Al₂SeS (#156) was studied in DFT (LDA), where its volume equals 22.4 Å³ per atom.